First-principles data

compound & symmetry & theory & electronic DOS in a window of about ±0.4 eV centered on the Fermi energy [states/eV per atom] \\
\hline
rhombohedral intermetallic BaPd₂Bi₃ & R3̄m & DFT-PBEsol & 0.401 \\